Computed values

compound & symmetry & theory & remark & highest-frequency Γ mode without LO–TO splitting [cm-1] \\
\hline
aluminate sodalite Al$_6$Cd$_4$O$_{12}$S & - & r²SCAN & without LO-TO splitting & 865 \\
Cu$_4$SrAs$_2$ & R$\bar{3}$m, #166 & r²SCAN & has imaginary modes; without LO-TO splitting & 202 \\